When MgCr4O8 (space group F-43m) (spins alternating (001) planes) is calculated with DFT-PBEsol (remark: doubtful: it includes the strain energy of another functional's geometry), the energy relative to the FM-initialized state is 41.48 meV per Cr atom.